Simulation summary

compound; symmetry; system; theory; calculated band gap [eV]
Mg5SSe4; R3m; -; AM05; 2.64
SnW2MoS8; P3m1; -1% uniaxial strain along [11-20]; optB88-vdW; 0.00
CaCuSnO4; I4mm; pressure: 6 GPa; DFT (PBE); 0.00
TaNbO5; Pmn21; -; r2SCAN meta-GGA; 2.44
InGaPSb; R3m; same cell size and shape as InGaAsSb; HSE06 hybrid DFT; 0.43
ScInAl2O6; P-3m1; +2% uniaxial strain parallel to [11-20]; HSE06 hybrid DFT; 4.53
Ti3AlB2; P63/mmc; -; PBE+SOC; 0.00
Al2SeS; -; 2D form; r2SCAN meta-GGA; 2.33